Relaxed structures from a DFT study of these cases:
- MoCl5 adsorbed on a full inhibitor layer of ethanol (bound by EtOH → C2H5O* + ½ H2; 5.4 per nm²) on bare Co(0001)
- the reaction MoCl5 → MoCl4* + Cl* at a full inhibitor layer of ethanol (bound by EtOH → C2H5O* + ½ H2; 5.4 per nm²) on bare Co(0001)
- the reaction [C2H5O]* + MoCl5 → Cl* + [C2H5O]MoCl4* at a full inhibitor layer of ethanol (bound by EtOH → C2H5O* + ½ H2; 5.4 per nm²) on bare Co(0001)
- the reaction MoCl5 → MoCl5* (between the inhibitors) at a full inhibitor layer of ethanol (bound by EtOH → C2H5O* + ½ H2; 5.4 per nm²) on bare Co(0001)
- MoCl5 adsorbed on a full inhibitor layer of ethanol (bound by EtOH → C2H5O* + ½ H2; 5.4 per nm²), less one molecule per cell, on bare Co(0001)
- the reaction [C2H5O]* + MoCl5 → Cl* + [C2H5O]MoCl4* at a full inhibitor layer of ethanol (bound by EtOH → C2H5O* + ½ H2; 5.4 per nm²), less one molecule per cell, on bare Co(0001)

They can include metastable forms and reference structures, such as a clean host or a free molecule. Learned potentials proposed many of the starting structures, and made any amorphous part.

A slab (C14Cl5Co112H35MoO7, net moment 205.9 μB), relaxed in r2SCAN+rVV10 with the first 56 atoms held:
174
Lattice="13.0347 0 0 -6.5174 11.2884 0 0 0 25" pbc="T T F"
Co 3.724 0.537 6
Co 10.242 0.537 6
Co -0.466 1.344 6
Co 6.052 1.344 6
Co 1.862 2.15 6
Co 8.38 2.15 6
Co 4.19 2.957 6
Co 10.707 2.957 6
Co 0 3.763 6
Co 6.517 3.763 6
Co 2.328 4.569 6
Co 8.845 4.569 6
Co -1.862 5.375 6
Co 4.655 5.375 6
Co 0.465 6.182 6
Co 6.983 6.182 6
Co -3.724 6.988 6
Co 2.793 6.988 6
Co -1.397 7.794 6
Co 5.121 7.794 6
Co 0.931 8.601 6
Co 7.448 8.601 6
Co -3.259 9.407 6
Co 3.259 9.407 6
Co -0.931 10.213 6
Co 5.586 10.213 6
Co -5.121 11.02 6
Co 1.397 11.02 6
Co 5.121 0.269 8.001
Co 11.638 0.269 8.001
Co 0.931 1.075 8.001
Co 7.448 1.075 8.001
Co 3.259 1.881 8.001
Co 9.776 1.881 8.001
Co -0.931 2.688 8.001
Co 5.586 2.688 8.001
Co 1.397 3.494 8.001
Co 7.914 3.494 8.001
Co 3.724 4.3 8.001
Co 10.242 4.3 8.001
Co -0.465 5.107 8.001
Co 6.052 5.107 8.001
Co 1.862 5.913 8.001
Co 8.38 5.913 8.001
Co -2.328 6.719 8.001
Co 4.19 6.719 8.001
Co 0 7.526 8.001
Co 6.517 7.526 8.001
Co -4.19 8.332 8.001
Co 2.328 8.332 8.001
Co -1.862 9.138 8.001
Co 4.655 9.138 8.001
Co 0.466 9.945 8.001
Co 6.983 9.945 8.001
Co -3.724 10.751 8.001
Co 2.793 10.751 8.001
Co 6.059 1.352 9.995
Co 8.386 2.157 10.031
Co 0.006 3.76 10.014
Co 6.563 3.787 10.002
Co -1.858 5.375 10.037
Co 0.452 6.211 10.027
Co 2.806 7.006 10.04
Co -3.248 9.415 10.021
Co 5.596 10.23 10.042
Co -5.108 11.015 10.029
Co 1.393 11.004 10.029
Co 3.72 0.57 10.079
Co 10.25 0.56 10.061
Co -0.452 1.337 10.072
Co 1.867 2.142 10.086
Co 4.141 2.985 10.073
Co 10.718 2.98 10.113
Co 2.343 4.584 10.058
Co 8.88 4.594 10.065
Co 4.646 5.372 10.062
Co 6.977 6.191 10.08
Co -3.708 6.988 10.08
Co -1.388 7.802 10.07
Co 5.149 7.802 10.079
Co 0.949 8.631 10.102
Co 7.464 8.608 10.091
Co 3.294 9.411 10.053
Co -0.907 10.236 10.094
Co 5.627 2.699 11.835
Co 7.484 1.063 11.937
Co 1.836 5.925 11.905
Co 2.763 10.739 11.903
Co 5.113 0.328 11.98
Co 0.952 1.091 11.997
Co -0.881 2.64 12.027
Co 1.395 3.521 11.987
Co 7.961 3.492 11.993
Co -0.421 5.089 11.966
Co 6.01 5.071 11.98
Co 8.324 5.914 12.035
Co -2.285 6.742 11.997
Co 4.207 6.743 12.016
Co 0.078 7.563 12.05
Co -4.141 8.293 12.028
Co 2.383 8.308 12.02
Co -1.843 9.145 11.998
Co 6.929 9.953 12.004
Co -3.663 10.69 12.001
Co 11.59 0.248 12.05
Co 9.808 1.893 12.061
Co 10.233 4.304 12.099
Co 6.564 7.55 12.077
Co 4.684 9.166 12.089
Co 3.322 1.92 12.193
Co 0.467 9.964 12.241
Co 3.747 4.336 12.27
O 3.737 8.041 13.447
O -5.089 11.007 13.353
O 11.216 1.624 13.461
O 2.562 3.258 13.506
O -1.825 5.47 13.457
O 7.991 7.253 13.47
O -0.602 8.785 13.484
Cl 7.79 0.183 14.126
Mo 6.511 2.373 14.067
Cl 4.493 0.862 14.176
Cl 5.288 4.581 14.194
Cl 8.562 3.731 14.256
H -0.406 4.474 14.554
C -1.002 5.39 14.634
H -0.298 6.226 14.596
C 11.461 1.923 14.843
H -3.719 6.561 14.849
C 8.444 7.216 14.834
C 3.565 7.663 14.819
C -1.053 8.801 14.847
C -4.94 10.854 14.77
C 2.272 3.193 14.909
H 1.62 5.235 14.895
H 2.613 7.133 14.881
H -1.81 8.016 14.932
H 6.682 9.251 14.854
H -4.043 10.252 14.948
H -0.526 1.668 15.04
H 1.321 2.659 15.005
H -1.687 2.999 14.965
H -1.541 9.764 15.02
H 4.36 6.956 15.076
H -4.26 8.225 15.096
H 1.759 0.55 15.205
H 5.997 10.834 15.196
H 3.055 2.603 15.394
H 2.859 9.6 15.397
C 6.87 10.204 15.352
C 2.176 4.559 15.546
H 10.501 0.14 15.575
H 0.636 7.701 15.639
H 3.162 4.98 15.728
H 7.187 5.669 15.674
H 6.474 7.289 15.717
C 3.575 8.853 15.737
C 10.54 1.204 15.796
H 9.528 1.602 15.755
C 7.404 6.725 15.81
C 0.06 8.604 15.846
H 4.563 9.306 15.779
H 0.734 9.457 15.849
C -1.756 5.394 15.949
H -2.571 4.669 15.956
H -2.166 6.374 16.192
H 6.994 10.027 16.424
Cl 6.346 2.361 16.469
H 1.65 4.484 16.501
H -1.054 5.127 16.743
H 3.296 8.545 16.748
H 10.917 1.331 16.815
H 7.783 6.868 16.826
H -0.37 8.511 16.847

A slab (C14Co112H35O7, net moment 202.6 μB), relaxed in r2SCAN+rVV10 with the first 56 atoms held:
168
Lattice="13.0347 0 0 -6.5174 11.2884 0 0 0 25" pbc="T T F"
Co 3.724 0.537 6
Co 10.242 0.537 6
Co -0.466 1.344 6
Co 6.052 1.344 6
Co 1.862 2.15 6
Co 8.38 2.15 6
Co 4.19 2.957 6
Co 10.707 2.957 6
Co 0 3.763 6
Co 6.517 3.763 6
Co 2.328 4.569 6
Co 8.845 4.569 6
Co -1.862 5.375 6
Co 4.655 5.375 6
Co 0.465 6.182 6
Co 6.983 6.182 6
Co -3.724 6.988 6
Co 2.793 6.988 6
Co -1.397 7.794 6
Co 5.121 7.794 6
Co 0.931 8.601 6
Co 7.448 8.601 6
Co -3.259 9.407 6
Co 3.259 9.407 6
Co -0.931 10.213 6
Co 5.586 10.213 6
Co -5.121 11.02 6
Co 1.397 11.02 6
Co 5.121 0.269 8.001
Co 11.638 0.269 8.001
Co 0.931 1.075 8.001
Co 7.448 1.075 8.001
Co 3.259 1.881 8.001
Co 9.776 1.881 8.001
Co -0.931 2.688 8.001
Co 5.586 2.688 8.001
Co 1.397 3.494 8.001
Co 7.914 3.494 8.001
Co 3.724 4.3 8.001
Co 10.242 4.3 8.001
Co -0.465 5.107 8.001
Co 6.052 5.107 8.001
Co 1.862 5.913 8.001
Co 8.38 5.913 8.001
Co -2.328 6.719 8.001
Co 4.19 6.719 8.001
Co 0 7.526 8.001
Co 6.517 7.526 8.001
Co -4.19 8.332 8.001
Co 2.328 8.332 8.001
Co -1.862 9.138 8.001
Co 4.655 9.138 8.001
Co 0.466 9.945 8.001
Co 6.983 9.945 8.001
Co -3.724 10.751 8.001
Co 2.793 10.751 8.001
Co 3.72 0.554 10.032
Co 6.063 1.359 10.016
Co 8.405 2.155 10.035
Co 0.013 3.762 10.038
Co 6.54 3.772 10.014
Co -1.853 5.375 10.039
Co 4.65 5.387 10.02
Co 0.457 6.208 10.034
Co -3.252 9.409 10.029
Co -5.114 11.026 10.039
Co 1.392 11.021 10.026
Co 10.254 0.56 10.071
Co -0.452 1.346 10.094
Co 1.875 2.153 10.098
Co 4.208 2.972 10.089
Co 10.719 2.974 10.116
Co 2.345 4.57 10.069
Co 8.871 4.594 10.051
Co 6.996 6.19 10.057
Co -3.717 6.99 10.103
Co 2.806 7.003 10.05
Co -1.384 7.797 10.08
Co 5.14 7.804 10.072
Co 0.952 8.622 10.098
Co 7.464 8.624 10.086
Co 3.283 9.419 10.056
Co -0.915 10.222 10.069
Co 5.592 10.237 10.06
Co 5.124 0.333 11.927
Co 7.933 3.509 11.948
Co 6.008 5.069 11.923
Co 1.822 5.935 11.911
Co 2.735 10.759 11.923
Co 0.947 1.106 12.019
Co 7.467 1.089 11.955
Co 3.33 1.908 12.048
Co -0.887 2.66 12.047
Co 5.665 2.692 11.953
Co -0.401 5.093 11.994
Co 4.212 6.685 12.032
Co -2.307 6.757 12.002
Co 6.559 7.53 12.006
Co 2.391 8.328 12.024
Co -1.857 9.151 12.011
Co 6.927 9.958 12.025
Co -3.649 10.737 11.982
Co 11.569 0.272 12.06
Co 9.752 1.899 12.096
Co 1.398 3.52 12.066
Co 3.735 4.316 12.086
Co 10.19 4.323 12.052
Co 8.311 5.894 12.074
Co 0.058 7.58 12.065
Co -4.148 8.311 12.063
Co 4.676 9.158 12.067
Co 0.472 9.99 12.106
O 2.778 3.192 13.449
O -1.768 5.428 13.386
O 3.755 7.998 13.431
O -5.051 11.009 13.364
O 11.141 1.781 13.499
O 7.865 7.29 13.483
O -0.556 8.969 13.479
H 5.974 5.739 14.614
H 10.447 3.311 14.661
C -1.35 5.662 14.73
H -0.624 6.484 14.714
H -1.515 10.272 14.736
C -4.655 10.945 14.732
C 10.936 2.34 14.797
C 7.364 7.371 14.818
C 3.608 7.953 14.845
H 6.595 8.155 14.842
C -0.969 9.322 14.8
H 2.689 0.363 14.873
C 2.768 3.197 14.873
H -4.264 9.938 14.923
H 2.911 9.971 14.94
H 1.786 5.103 15.008
H -0.827 4.769 15.089
H 3.553 5.178 15.057
H 2.65 7.471 15.069
H -1.673 8.558 15.15
H 9.151 1.209 15.163
H -1.115 2.519 15.25
H 1.909 2.603 15.207
H 3.686 2.707 15.218
H 7.561 5.263 15.216
H -3.066 6.847 15.163
H 4.642 9.789 15.169
C 6.799 6.043 15.267
H 4.405 7.324 15.256
H 0.276 0.946 15.385
C 2.684 4.611 15.394
C 3.674 9.346 15.405
H 0.856 10.267 15.402
H 8.178 7.689 15.479
C -2.531 6.005 15.604
H 6.443 10.514 15.564
C -5.809 11.268 15.649
C 10.087 1.452 15.672
H 9.81 5.166 15.679
C 0.207 9.455 15.733
H 0.789 8.531 15.76
H 10.607 0.527 15.916
H 6.429 6.112 16.294
H 2.655 4.62 16.487
H 3.527 9.351 16.488
H 9.85 1.97 16.605
H -2.201 6.279 16.609
H 1.046 0.016 16.688
H -0.14 9.678 16.745

A slab (C14Co112H35O7, net moment 202.6 μB), relaxed in r2SCAN+rVV10 with the first 56 atoms held:
168
Lattice="13.0347 0 0 -6.5174 11.2884 0 0 0 25" pbc="T T F"
Co 3.724 0.537 6
Co 10.242 0.537 6
Co -0.466 1.344 6
Co 6.052 1.344 6
Co 1.862 2.15 6
Co 8.38 2.15 6
Co 4.19 2.957 6
Co 10.707 2.957 6
Co 0 3.763 6
Co 6.517 3.763 6
Co 2.328 4.569 6
Co 8.845 4.569 6
Co -1.862 5.375 6
Co 4.655 5.375 6
Co 0.465 6.182 6
Co 6.983 6.182 6
Co -3.724 6.988 6
Co 2.793 6.988 6
Co -1.397 7.794 6
Co 5.121 7.794 6
Co 0.931 8.601 6
Co 7.448 8.601 6
Co -3.259 9.407 6
Co 3.259 9.407 6
Co -0.931 10.213 6
Co 5.586 10.213 6
Co -5.121 11.02 6
Co 1.397 11.02 6
Co 5.121 0.269 8.001
Co 11.638 0.269 8.001
Co 0.931 1.075 8.001
Co 7.448 1.075 8.001
Co 3.259 1.881 8.001
Co 9.776 1.881 8.001
Co -0.931 2.688 8.001
Co 5.586 2.688 8.001
Co 1.397 3.494 8.001
Co 7.914 3.494 8.001
Co 3.724 4.3 8.001
Co 10.242 4.3 8.001
Co -0.465 5.107 8.001
Co 6.052 5.107 8.001
Co 1.862 5.913 8.001
Co 8.38 5.913 8.001
Co -2.328 6.719 8.001
Co 4.19 6.719 8.001
Co 0 7.526 8.001
Co 6.517 7.526 8.001
Co -4.19 8.332 8.001
Co 2.328 8.332 8.001
Co -1.862 9.138 8.001
Co 4.655 9.138 8.001
Co 0.466 9.945 8.001
Co 6.983 9.945 8.001
Co -3.724 10.751 8.001
Co 2.793 10.751 8.001
Co 3.714 0.553 10.046
Co 6.061 1.356 10.017
Co 8.402 2.156 10.035
Co 0.012 3.765 10.044
Co 6.538 3.775 10.011
Co -1.846 5.367 10.043
Co 4.647 5.389 10.018
Co 0.451 6.204 10.037
Co 2.809 6.999 10.046
Co -3.248 9.415 10.045
Co -5.107 11.016 10.036
Co 1.393 11.022 10.014
Co 10.251 0.564 10.066
Co -0.454 1.343 10.076
Co 1.879 2.157 10.095
Co 4.208 2.969 10.088
Co 10.717 2.976 10.115
Co 2.342 4.566 10.066
Co 8.875 4.592 10.05
Co 6.988 6.198 10.059
Co -3.711 6.99 10.084
Co -1.385 7.809 10.087
Co 5.145 7.806 10.093
Co 0.954 8.615 10.078
Co 7.466 8.614 10.096
Co 3.29 9.419 10.053
Co -0.923 10.22 10.071
Co 5.593 10.231 10.056
Co 5.124 0.329 11.933
Co 7.467 1.085 11.95
Co 7.925 3.509 11.948
Co 5.999 5.073 11.922
Co 1.822 5.929 11.902
Co 2.738 10.76 11.915
Co 11.559 0.256 12.044
Co 0.937 1.104 11.984
Co -0.889 2.658 12.029
Co 5.664 2.691 11.952
Co -0.404 5.09 12.032
Co 8.305 5.887 12.038
Co -2.297 6.733 11.978
Co 4.209 6.691 12.039
Co -4.127 8.307 12.045
Co 2.396 8.335 12
Co 6.911 9.947 12.015
Co -3.653 10.739 12.029
Co 3.332 1.911 12.06
Co 9.747 1.916 12.1
Co 1.398 3.512 12.077
Co 3.731 4.314 12.075
Co 10.177 4.325 12.071
Co 6.56 7.535 12.063
Co 0.064 7.578 12.053
Co 4.658 9.141 12.097
Co -1.847 9.163 12.06
Co 0.482 9.979 12.057
O 11.182 1.677 13.449
O -1.78 5.409 13.446
O -5.121 11.034 13.356
O 2.809 3.215 13.462
O 7.972 7.241 13.459
O 3.657 7.935 13.481
O -0.461 8.949 13.478
H -2.277 7.03 14.622
C -1.608 6.161 14.654
H -0.582 6.545 14.65
H 2.144 7.252 14.686
C 11.089 2.03 14.827
H 6.268 5.689 14.846
C 3.178 7.611 14.786
C -0.337 9.331 14.85
H -1.817 10.886 14.777
C -5.199 11.238 14.767
H 11.018 3.116 14.868
C 2.964 3.332 14.876
C 7.966 7.004 14.865
H 0.505 10.027 14.936
H 5.729 10.828 14.859
H 1.239 1.028 14.952
H 8.971 1.711 14.986
H 3.864 3.928 15.07
H 1.582 4.967 15.061
H 8.682 6.206 15.079
H 5.868 7.395 15.074
H 3.777 6.781 15.181
H -2.454 9.304 15.246
H 6.749 9.433 15.188
H 2.673 9.633 15.246
H -4.261 10.889 15.213
H 12.02 1.729 15.323
H 3.135 2.33 15.284
H 0.851 3.377 15.269
C 6.585 6.614 15.335
C 6.65 10.507 15.349
H 9.954 0.303 15.422
H 8.313 7.917 15.367
H -0.093 8.437 15.437
C -1.603 9.981 15.355
C 9.891 1.39 15.484
C 1.74 3.973 15.488
C 3.24 8.815 15.692
H 4.27 9.146 15.832
H 10.197 4.884 15.899
C -1.856 5.361 15.913
H -1.095 4.592 16.053
H 6.573 6.467 16.418
H -1.495 10.253 16.409
H 6.57 10.697 16.423
H 9.842 1.678 16.537
H 1.851 4.064 16.572
H 2.81 8.583 16.67
H -1.818 6.037 16.772

A slab (C14Cl5Co112H35MoO7, net moment 205.9 μB), relaxed in r2SCAN+rVV10 with the first 56 atoms held:
174
Lattice="13.0347 0 0 -6.5174 11.2884 0 0 0 25" pbc="T T F"
Co 3.724 0.537 6
Co 10.242 0.537 6
Co -0.466 1.344 6
Co 6.052 1.344 6
Co 1.862 2.15 6
Co 8.38 2.15 6
Co 4.19 2.957 6
Co 10.707 2.957 6
Co 0 3.763 6
Co 6.517 3.763 6
Co 2.328 4.569 6
Co 8.845 4.569 6
Co -1.862 5.375 6
Co 4.655 5.375 6
Co 0.465 6.182 6
Co 6.983 6.182 6
Co -3.724 6.988 6
Co 2.793 6.988 6
Co -1.397 7.794 6
Co 5.121 7.794 6
Co 0.931 8.601 6
Co 7.448 8.601 6
Co -3.259 9.407 6
Co 3.259 9.407 6
Co -0.931 10.213 6
Co 5.586 10.213 6
Co -5.121 11.02 6
Co 1.397 11.02 6
Co 5.121 0.269 8.001
Co 11.638 0.269 8.001
Co 0.931 1.075 8.001
Co 7.448 1.075 8.001
Co 3.259 1.881 8.001
Co 9.776 1.881 8.001
Co -0.931 2.688 8.001
Co 5.586 2.688 8.001
Co 1.397 3.494 8.001
Co 7.914 3.494 8.001
Co 3.724 4.3 8.001
Co 10.242 4.3 8.001
Co -0.465 5.107 8.001
Co 6.052 5.107 8.001
Co 1.862 5.913 8.001
Co 8.38 5.913 8.001
Co -2.328 6.719 8.001
Co 4.19 6.719 8.001
Co 0 7.526 8.001
Co 6.517 7.526 8.001
Co -4.19 8.332 8.001
Co 2.328 8.332 8.001
Co -1.862 9.138 8.001
Co 4.655 9.138 8.001
Co 0.466 9.945 8.001
Co 6.983 9.945 8.001
Co -3.724 10.751 8.001
Co 2.793 10.751 8.001
Co 6.064 1.338 10.002
Co 8.375 2.156 10.036
Co 0.007 3.762 10.003
Co 6.548 3.788 9.985
Co -1.841 5.375 10.03
Co 0.454 6.216 10.03
Co -3.252 9.409 10.035
Co 3.28 9.418 10.045
Co 5.591 10.231 10.03
Co -5.105 11.015 10.027
Co 1.385 11.017 10.026
Co 3.716 0.566 10.089
Co 10.249 0.567 10.061
Co -0.451 1.335 10.061
Co 1.871 2.143 10.083
Co 4.137 2.979 10.061
Co 10.705 2.98 10.104
Co 2.338 4.589 10.06
Co 8.883 4.603 10.059
Co 4.641 5.378 10.052
Co 6.998 6.189 10.089
Co -3.71 6.978 10.105
Co 2.812 7.008 10.058
Co -1.386 7.807 10.082
Co 5.146 7.793 10.085
Co 0.951 8.627 10.096
Co 7.466 8.611 10.08
Co -0.929 10.232 10.097
Co 5.622 2.706 11.817
Co 7.946 3.516 11.946
Co 6.011 5.085 11.945
Co 1.834 5.938 11.911
Co 2.744 10.751 11.892
Co 5.115 0.336 12
Co 11.591 0.265 12.039
Co 0.948 1.089 11.988
Co 7.482 1.078 11.986
Co -0.889 2.645 11.99
Co 1.387 3.509 11.982
Co -0.392 5.087 11.982
Co -2.286 6.725 11.996
Co 6.561 7.561 12.045
Co -4.146 8.287 12.041
Co 2.383 8.318 12.03
Co -1.87 9.136 12.038
Co 4.68 9.18 12.047
Co 6.923 9.957 11.986
Co -3.674 10.697 12.015
Co 9.797 1.894 12.081
Co 10.214 4.315 12.077
Co 4.208 6.74 12.09
Co 0.065 7.582 12.062
Co 0.446 9.951 12.128
Co 3.331 1.917 12.213
Co 3.734 4.318 12.207
Co 8.322 5.916 12.16
O -1.672 5.361 13.432
O -5.123 11.006 13.355
O 11.221 1.671 13.461
O 2.554 3.286 13.489
O 7.906 7.328 13.51
O 3.779 8.13 13.454
O -0.576 8.922 13.517
Mo 6.468 2.625 14.067
Cl 5.166 4.841 14.131
Cl 7.914 0.648 14.249
Cl 4.523 1.005 14.203
Cl 8.504 4.065 14.18
H -2.098 7.038 14.527
C -1.466 6.152 14.614
H -0.431 6.509 14.59
H -2.725 9.549 14.645
H -1.507 3.239 14.726
C 11.554 2.15 14.776
H 0.88 4.921 14.752
H 5.679 10.907 14.81
C -5.213 11.061 14.782
C 2.403 3.431 14.905
H 2.523 5.569 14.86
C 8.22 7.399 14.911
C 3.794 8.096 14.886
C -0.633 9.238 14.928
H 6.526 9.373 14.944
H -0.446 1.851 14.97
H 1.709 7.697 15.013
H 1.365 0.82 15.087
H -3.896 6.833 15.065
H -4.602 8.445 15.135
H 2.123 9.414 15.143
H -0.122 10.189 15.063
H 1.715 2.653 15.248
C 1.852 4.793 15.232
H 4.125 7.101 15.196
H 4.527 8.826 15.235
H -4.338 10.561 15.202
C 6.546 10.417 15.254
H 3.373 3.261 15.379
C 2.429 8.406 15.427
H -0.071 8.473 15.463
C -2.045 9.33 15.472
H 6.185 7.323 15.625
H 9.644 2.089 15.795
H 7.05 5.79 15.777
C 7.151 6.871 15.835
H 10.54 0.568 15.854
C 10.638 1.654 15.87
H -2.738 4.989 15.936
C -1.745 5.44 15.917
H -2.376 8.413 15.957
H -1.005 4.667 16.125
H -2.115 10.145 16.195
H 1.739 4.918 16.312
H 6.466 10.466 16.344
Cl 6.243 2.758 16.464
H 2.415 8.327 16.517
H -1.687 6.173 16.727
H 11.065 1.942 16.835
H 7.431 7.131 16.86

A slab (C14Cl5Co112H35MoO7, net moment 204.4 μB), relaxed in r2SCAN+rVV10 with the first 56 atoms held:
174
Lattice="13.0347 0 0 -6.5174 11.2884 0 0 0 25" pbc="T T F"
Co 3.724 0.537 6
Co 10.242 0.537 6
Co -0.466 1.344 6
Co 6.052 1.344 6
Co 1.862 2.15 6
Co 8.38 2.15 6
Co 4.19 2.957 6
Co 10.707 2.957 6
Co 0 3.763 6
Co 6.517 3.763 6
Co 2.328 4.569 6
Co 8.845 4.569 6
Co -1.862 5.375 6
Co 4.655 5.375 6
Co 0.465 6.182 6
Co 6.983 6.182 6
Co -3.724 6.988 6
Co 2.793 6.988 6
Co -1.397 7.794 6
Co 5.121 7.794 6
Co 0.931 8.601 6
Co 7.448 8.601 6
Co -3.259 9.407 6
Co 3.259 9.407 6
Co -0.931 10.213 6
Co 5.586 10.213 6
Co -5.121 11.02 6
Co 1.397 11.02 6
Co 5.121 0.269 8.001
Co 11.638 0.269 8.001
Co 0.931 1.075 8.001
Co 7.448 1.075 8.001
Co 3.259 1.881 8.001
Co 9.776 1.881 8.001
Co -0.931 2.688 8.001
Co 5.586 2.688 8.001
Co 1.397 3.494 8.001
Co 7.914 3.494 8.001
Co 3.724 4.3 8.001
Co 10.242 4.3 8.001
Co -0.465 5.107 8.001
Co 6.052 5.107 8.001
Co 1.862 5.913 8.001
Co 8.38 5.913 8.001
Co -2.328 6.719 8.001
Co 4.19 6.719 8.001
Co 0 7.526 8.001
Co 6.517 7.526 8.001
Co -4.19 8.332 8.001
Co 2.328 8.332 8.001
Co -1.862 9.138 8.001
Co 4.655 9.138 8.001
Co 0.466 9.945 8.001
Co 6.983 9.945 8.001
Co -3.724 10.751 8.001
Co 2.793 10.751 8.001
Co 8.394 2.17 10.043
Co -1.848 5.386 10.05
Co 0.451 6.18 10.033
Co -3.715 6.985 10.047
Co 0.959 8.589 10.029
Co 7.454 8.616 10.046
Co 5.595 10.227 10.044
Co -5.103 11.02 10.024
Co 1.419 11.05 9.992
Co 10.255 0.54 10.068
Co 3.736 0.563 10.066
Co -0.459 1.349 10.072
Co 6.06 1.337 10.061
Co 1.878 2.167 10.074
Co 4.211 2.978 10.056
Co 10.729 2.979 10.087
Co 0.01 3.766 10.053
Co 6.534 3.801 10.082
Co 2.342 4.58 10.055
Co 8.857 4.586 10.067
Co 4.688 5.394 10.08
Co 6.99 6.181 10.102
Co 2.812 7.01 10.079
Co -1.384 7.828 10.075
Co 5.138 7.797 10.079
Co -3.233 9.423 10.064
Co 3.261 9.411 10.069
Co -0.955 10.227 10.061
Co 5.633 2.672 11.936
Co 1.834 5.917 11.912
Co -4.169 8.346 11.903
Co 0.465 9.957 11.852
Co 11.59 0.265 12.044
Co 0.937 1.117 11.957
Co 7.514 1.051 11.974
Co 3.311 1.933 12.006
Co 9.812 1.919 12.014
Co 7.976 3.472 12.001
Co 10.199 4.315 12.031
Co 3.704 4.361 12.035
Co -0.41 5.068 12.026
Co 8.398 5.947 12.026
Co -2.318 6.742 11.989
Co 0.039 7.54 11.967
Co 6.557 7.604 12.025
Co 4.656 9.166 12.019
Co 6.936 9.948 12.027
Co 2.749 10.743 11.961
Co -3.671 10.786 11.995
Co 5.131 0.297 12.092
Co -0.886 2.661 12.062
Co 1.407 3.499 12.087
Co 4.162 6.711 12.053
Co -1.89 9.112 12.138
Co 6.006 5.124 12.207
Co 2.318 8.311 12.209
O 2.892 3.22 13.436
O -1.833 5.386 13.38
O -5.111 11.076 13.358
O 11.147 1.634 13.462
O 7.087 6.362 13.468
O 3.875 8.104 13.457
Cl 6.579 3.432 13.862
Cl 1.897 11.231 14.061
Cl 0.848 7.542 14.154
O -1.962 8.884 14.183
Mo -0.225 9.812 14.156
Cl 5.09 0.591 14.436
H -3.979 8.826 14.411
H 0.68 1.309 14.537
C 1.176 0.34 14.661
H 9.917 3.556 14.745
C -2.102 5.822 14.728
H -1.977 6.902 14.742
C 7.277 6.793 14.824
C 10.993 1.705 14.889
C 3.11 3.352 14.851
H -3.153 5.592 14.928
H 8.246 7.29 14.862
C 3.94 8.271 14.885
H -3.223 10.319 14.942
H 3.989 3.987 14.995
H 1.62 4.872 15.001
H 6.512 7.543 15.045
C -3.118 9.238 14.951
H 5.894 10.533 14.965
H 2.147 0.53 15.129
H 8.895 2.174 15.121
H 4.586 6.243 15.109
H 4.874 8.793 15.103
H 3.111 8.916 15.192
H 10.81 0.691 15.254
H -1.089 2.048 15.305
H 3.349 2.364 15.251
C 9.867 2.622 15.304
H 1.04 3.264 15.423
C 1.891 3.942 15.502
C 6.839 10.7 15.484
H -1.098 4.122 15.605
H 2.894 6.51 15.551
C 3.893 6.938 15.588
H 7.328 9.736 15.622
H 8.013 4.946 15.696
H -0.208 5.646 15.729
C -1.196 5.194 15.757
H 6.287 5.205 15.943
C 7.251 5.706 15.875
H 9.95 2.85 16.37
H -3.013 7.651 16.439
C -3.043 8.739 16.377
Cl 0.376 9.785 16.481
H -6.404 11.132 16.465
H 2.075 4.152 16.558
H 4.18 7.055 16.636
H -1.616 5.362 16.752
H 7.459 6.179 16.839
H -3.926 9.084 16.921
H -2.159 9.14 16.873
